Computed values

- tetragonal Nb2HfN (P4/nmm, No. 129): HSE06 hybrid DFT theoretical bandgap 0.00 eV
- trigonal ordered BaAl0.5Ga0.5SnH (P3m1, No. 156), superlattice period 1 + 1: r2SCAN meta-GGA (remark: doubtful: two programs disagree under PBEsol) direction-averaged hole mass mh (harmonic mean) 0.125 mₑ
- cubic PbCoMnZr (F-43m, No. 216): DFT-LDA (remark: not the ground state; doubtful: the cells may be in different spin or electronic states, so their differences needn't come from the stated change) magnetic moment per atom 0.85 μ_B/atom
- YTaS4 (P2/m): SevenNet-0+D3(BJ) (machine-learned potential) formation energy per atom -1.41 eV/atom
- orthorhombic Al10IrCu (Pmmm, No. 47), superlattice period 2 + 2: v2-sregTM DOS near EF (about ±0.4 eV) 0.342 states/eV per atom
- monoclinic ordered ZnIn0.5Ga0.5PO (Pm, No. 6), superlattice period 2 + 2: DFT (PBEsol) R(589 nm) 27.49 %, refractive index n (λ = 589 nm) 3.018, 589 nm extinction coefficient 0.710, refractive index n (λ = 193 nm) 1.780, 193 nm extinction coefficient 2.108
- monoclinic SnTiO4 (P2/c, No. 13), superlattice period 1 + 1: DFT (PBEsol) optical absorption threshold at 10 per micron 3.142 eV, R(589 nm) 20.47 %, 589 nm extinction coefficient 0.000, refractive index n (λ = 193 nm) 2.141, 193 nm extinction coefficient 1.103
- monoclinic Pd2Cu2Ni3Mo (Pm, No. 6), superlattice period 2 + 2: HISS theoretical bandgap 0.00 eV